Calculations on CoNi3B2 (space group Fmm2) (+1.5% uniaxial strain along [001]) with PET-OMat-S (machine-learned potential) yield a ΔE vs. the undeformed cell of 1.887 meV atom⁻¹ and a uniaxial normal stress (compression negative) of 4.658 GPa.